Calculated properties

ordered Sn0.2Si0.3Ge0.5 [I-4m2, tetragonal], -2.4% (001) biaxial strain by vdW-DF (remark: doubtful) => strain energy 10.27 meV atom⁻¹
VRbAs2O8 [R-3, rhombohedral] by PBE+U => largest local magnetic moment (spin contribution) 0.000 μB
WTiSiGe [Pmm2] by PET-MAD-S 1.6 (machine-learned potential) => bulk modulus B0 148 GPa
Nd2Fe3Si2 [P21/c] by PBE => volume 18.6 Å3/atom